DFT results

compound & space group & method & remark & bulk modulus [GPa] & measured \\
\hline
triclinic HgAsAlSeTe3 & P1 & HSEsol & - & 24 & - \\
cubic Cs$_2$HfF$_6$ & Fm-3m, cubic & LDA & - & 23 & - \\
tetragonal Mg$_2$In & I4/mmm, tetragonal & PBEsol & - & 42 & - \\
kesterite-type Li$_2$CuPS$_4$ & - & HSEsol & - & 49 & - \\
monoclinic Cu$_3$Au$_2$Sn & C2/m, monoclinic & PET-OMAD-S (machine-learned potential) & - & 115 & - \\
In5PSb4 & R3m & MACE-MPA-0 (machine-learned potential) & - & 44 & - \\
Mg4Zn2S4TeSe & Cm & HSE06 & - & 57 & - \\
w-BN & P63mc & PBEsol & - & 387 & bulk modulus = 400 GPa (wurtzite, 300 K) \\
monoclinic Zr$_3$Rh$_6$Fe$_2$Co & C2/m, monoclinic & r2SCAN & not the ground state; doubtful & 191 & - \\
trigonal CuInSe$_2$ & P3m1, trigonal & LDA & - & 65 & CuInSe2 (chalcopyrite, I-42d): bulk modulus = 48 GPa \\
antifluorite Na$_2$S & - & PBEsol & - & 32 & bulk modulus = 49.4 GPa (antifluorite) \\
trigonal BaTaBiO$_6$ & P312, trigonal & PET-MAD-S 1.6+D3(BJ) (machine-learned potential) & - & 86 & - \\
hexagonal YPtSn & P6$_3$mc, hexagonal & HSE06 & - & 106 & - \\
tetragonal CdGa$_2$SiAs$_4$ & I-42m, tetragonal & PBEsol & - & 68 & - \\
monoclinic TlMgInI$_2$Br$_4$ & C2, monoclinic & PET-OMAD-S+D3(BJ) (machine-learned potential) & - & 22 & - \\
rhombohedral BeCdZn$_2$S$_4$ & R3m, rhombohedral & PBEsol & - & 75 & - \\
rhombohedral SrLaPSe & R3m, rhombohedral & PBEsol & - & 58 & - \\
cubic Ru$_3$Ga & Fm-3m, cubic & LDA & - & 280 & - \\
monoclinic Pb$_5$SnTe$_6$ & C2/m, monoclinic & GFN1-xTB (tight binding) & - & 98 & - \\
scheelite-type CaMoO$_4$ & - & PBEsol & - & 82 & bulk modulus = 83 GPa \\
Rb2K2SrCa3Sb4 & Fmm2 & PBEsol & - & 18 & - \\
tetragonal BaSrGa$_2$Al$_2$ & P4mm, tetragonal & SevenNet-0 (machine-learned potential) & - & 29 & - \\
monoclinic Hf$_3$Zr$_5$Al$_4$ & Cm, monoclinic & PET-OMat-S (machine-learned potential) & - & 90 & - \\
body-centered cubic V & - & PBEsol & - & 197 & bulk modulus = 162 GPa \\